[GGA-PBE] PbLiOF (space group P4/nmm): crystal density = 7.720 g/cm^3, mean nearest-neighbor separation = 2.272 angstrom, a-axis lattice constant = 3.639 angstrom, c-axis length = 8.094 angstrom, average distance from the Li site to its 4 nearest neighbors = 2.061 angstrom
[r²SCAN+D3(BJ)] Mo3NbS8 (space group P-6m2): crystal density = 4.844 g/cm^3, mean nearest-neighbor separation = 2.417 angstrom, a-axis lattice constant = 3.209 angstrom, c-axis length = 24.49 angstrom, average distance from the Nb site to its 6 nearest neighbors = 2.442 angstrom
[r²SCAN] CaIn2C2 (space group P2/m): crystal density = 5.365 g/cm^3, a-axis lattice constant = 4.102 angstrom, b-axis lattice constant = 3.530 angstrom, c-axis length = 6.469 angstrom, lattice angle β of the conventional cell = 103.9 deg, average distance from the In site to its 3 nearest neighbors = 2.241 angstrom
[GGA-PBEsol] Pb2ZrNbO6 (space group R3m): crystal density = 8.340 g/cm^3, mean nearest-neighbor separation = 2.131 angstrom, a-axis lattice constant = 5.776 angstrom, c-axis length = 14.36 angstrom, average distance from the Nb site to its 6 nearest neighbors = 2.011 angstrom
[GGA-PBE] ScGaN2 (space group P3m1): crystal density = 5.556 g/cm^3, mean nearest-neighbor separation = 2.190 angstrom, a-axis lattice constant = 3.133 angstrom, c-axis length = 15.05 angstrom, average distance from the Ga site to its 6 nearest neighbors = 2.175 angstrom
[LDA] HfSiO4 (space group Cmmm): crystal density = 7.555 g/cm^3, mean nearest-neighbor separation = 1.836 angstrom, a-axis lattice constant = 6.294 angstrom, b-axis lattice constant = 6.456 angstrom, c-axis length = 2.927 angstrom, average distance from the Hf site to its 6 nearest neighbors = 2.037 angstrom [measured: HfSiO4 (hafnon, zircon type, I41/amd): density = 6.976 g/cm³ (from X-ray cell)]
[GGA-PBE] Pd (space group Fm-3m): crystal density = 11.54 g/cm^3, mean nearest-neighbor separation = 2.787 angstrom, a-axis lattice constant = 3.941 angstrom, average distance from the Pd site to its 12 nearest neighbors = 2.787 angstrom [measured: density = 12.1 g/cm³ (fcc (A1)), a = 3.88 Å]
[r²SCAN] rock salt SnSe: crystal density = 6.032 g/cm^3, mean nearest-neighbor separation = 3.008 angstrom, a-axis lattice constant = 6.015 angstrom, average distance from the Sn site to its 6 nearest neighbors = 3.008 angstrom [measured: a = 6.02 Å (halite, 298 K); SnSe (orthorhombic, Pnma): density = 6.18 g/cm³]